First-principles data

When WO₂F₂ (tungsten difluoride dioxide) (space group Cmcm, orthorhombic) is calculated with rev-vdW-DF2 (remark: has imaginary modes; on a k-mesh that can miss the band edges), the calculated band gap is 2.84 eV.
When an SnS-type monolayer of GeS (at -2% strain along the armchair axis with the other axis held, relaxed from a polar start) is calculated with HSE06 on r²SCAN+rVV10 geometries (remark: not checked against measurements), the calculated band gap is 2.35 eV.
We ran HSE06 on r²SCAN+rVV10 geometries on Gd,Si-codoped polar orthorhombic (Pca2_1) HfO₂ with Gd on 6.25% and Si on 3.12% of the cation sites and compensating vacancies on 1.56% of the O sites (unstressed, one Hf₂₉Gd₂SiO₆₃ SQS, uniform polarization inversion, polar → tetragonal → reversed polar) (remark: 4f levels left out) and found that its calculated band gap (at the transition state) is 5.43 eV.
When polar Pca2₁ Hf₀.₅Zr₀.₅O₂ with cation-site fractions of 3.12% Lu and 3.12% Ta (zero stress, one Hf₁₅Zr₁₅LuTaO₆₄ SQS supercell, coherent switching, oxygen moving across the cation planes, Pbcm pathway) is calculated with HSE06 on r²SCAN+rVV10 geometries, the calculated band gap (at the transition state) is 5.34 eV.
When layered hexagonal (held flat) GaN with Sc on 41.7% of the cation sites (clamped to the wurtzite phase's (0001) plane at -1% biaxial strain, one quasi-random Ga28Sc20N48 cell) is calculated with r²SCAN+rVV10 (remark: the same calculation in HSE06 missed its lab check), the calculated band gap (counting any defect levels) is 2.33 eV.
We ran DFT-PBEsol on tetragonal (P42/nmc) ZrO₂ doped with 6.25 at.% Si (cation basis) (epitaxial constraint: polar phase (111), biaxial strain -1%, orientation of lowest energy for this phase, 1 SQS, Zr₃₀Si₂O₆₄) (remark: not checked against measurements) and found that its calculated band gap (counting any defect levels) is 4.07 eV.
We ran HSE06 on r²SCAN+rVV10 geometries on the P21/c monoclinic phase of Hf₀.₅Zr₀.₅O₂ with Ge dopants occupying 6.25% of cation sites (epitaxial constraint: polar phase (001), biaxial strain +2%, orientation of lowest energy for this phase, 1 SQS, Hf₁₅Zr₁₅Ge₂O₆₄) (remark: not checked against measurements) and found that its calculated band gap (counting any defect levels) is 5.32 eV.
We ran r²SCAN+rVV10 on tetragonal (P42/nmc) ZrO2 with Ce on 6.25% of the cation sites (clamped to the polar phase's (001) plane at -3% biaxial strain, in its own lowest orientation, one quasi-random Zr30Ce2O64 cell) (remark: not checked against measurements) and found that its calculated band gap (counting any defect levels) is 2.80 eV.
When P42/nmc tetragonal HfO₂, Al on 6.25% of cation sites, compensating O vacancies on 1.56% of O sites (epitaxial constraint: polar phase (111), biaxial strain -2%, orientation of lowest energy for this phase, 1 SQS, Hf₃₀Al₂O₆₃) is calculated with HSE06 on r²SCAN+rVV10 geometries (remark: not checked against measurements; the tetragonal cell is distorted, and is tetragonal only on average), the calculated band gap (counting any defect levels) is 5.87 eV.
When a coherent, periodic (111) multilayer of perovskite-phase SrTiO₃ and SrHfO₃ (fully relaxed P1̄ cell, repeat of 3 + 1 cation layers) is calculated with DD-PBE0 on r²SCAN+rVV10 geometries (remark: not checked against measurements), the calculated band gap is 3.86 eV.
When the P21/c monoclinic phase of Hf₀.₅Zr₀.₅O₂ with Ga dopants at 6.25% of cation sites and charge-neutralizing O vacancies at 1.56% of sites (epitaxial constraint: polar phase (111), biaxial strain +2%, orientation of lowest energy for this phase, 1 SQS, Hf₁₅Zr₁₅Ga₂O₆₃) is calculated with HSE06 on r²SCAN+rVV10 geometries (remark: not checked against measurements), the calculated band gap (counting any defect levels) is 5.33 eV.
We ran DFT-PBEsol on Al₀.₇₅Sc₀.₂₅N, layered hexagonal, buckling suppressed by constraint, La dopant on 8.33% of cation sites (εxx = εyy = +2% referred to the wurtzite phase's (0001) plane, one SQS realization, Al₃₂Sc₁₂La₄N₄₈) (remark: the same calculation in HSE06 missed its lab check) and found that its calculated band gap (counting any defect levels) is 1.41 eV.